Crystal & Space group & Functional & Result \\
\hline
Sr2CdPuO6 & P21/c & DFT-r2SCAN & electron effective mass along c 8.4 m₀; electron effective mass along the b axis 8.7 m₀ \\
KCaMoF6 & P-31c & r2SCAN+U & potassium 3p occupation number per atom 6.0; centre of gravity of the occupied K 3p states with respect to the top of the valence band -11.69 eV; molybdenum 4d occupation number per atom 3.8; centre of gravity of the occupied Mo 4d states with respect to the top of the valence band -2.35 eV; fluorine 2p occupation number per atom 5.7; centre of gravity of the occupied F 2p states with respect to the top of the valence band -4.08 eV \\
Fe3Ni2 & R-3m, no. 166 & DFT-r2SCAN & average Bader volume of Fe 11.3 Å3; average Bader volume of Ni 11.6 Å3 \\
HfRhCu4 & F-43m, no. 216 & DFT-r2SCAN & Drude plasma energy ħΩ_p 3.93 eV; vF,rms 3.24 ×10⁵ m/s; product of electrical resistivity ρ and carrier mean free path λ 11.2 ×10⁻¹⁶ Ω m² \\
Co7O2(AsO6)(AsO4) & Imma, no. 74 & r2SCAN+U & CBM effective mass 0.42 m₀ \\
Hf2Pd2Au2InAl & P-4m2, no. 115 & DFT-r2SCAN & average Bader volume of Hf 13.4 Å3; average Bader volume of Pd 20.5 Å3; average Bader volume of Au 23.4 Å3; average Bader volume of In 17.5 Å3; average Bader volume of Al 9.1 Å3 \\
CsRb2Ge2Br7 & C2/m, no. 12 & r2SCAN+rVV10 & germanium 4p occupation number per atom 1.7; bromine 4p occupation number per atom 5.5; centre of gravity of the occupied Br 4p states with respect to the top of the valence band -3.07 eV \\
BaYAgS3 & C2/m, no. 12 & r2SCAN+rVV10 & DOS effective mass md* of the conduction band 0.51 m₀; electron effective density of states (Nc) at room temperature 9e+18 cm^-3; energy distance from the lowest conduction band to the next 0.66 eV; valence-band hole effective mass 0.75 m₀; density-of-states mass md* for holes 1.3 m₀; effective DOS Nv (T = 300 K) 3.6e+19 cm^-3 \\
Rb2KAgF5 & C2/m & DFT-HSE06 & calculated minimum direct band gap 1.95 eV \\
orthorhombic M-type LaFe12O19 & - & DFT-HSE06 & calculated minimum direct band gap 0.67 eV \\
Rb3Tl2PaS6 & C2/m, no. 12 & r2SCAN+rVV10 & N(EF) with SOC 0.22 per eV per atom \\
Sr2Ag3Zn4Sn & P-4m2, no. 115 & DFT-r2SCAN & hyperbolic window width 0.00 eV; average interband ε₂ between 800 and 2500 nm 44 \\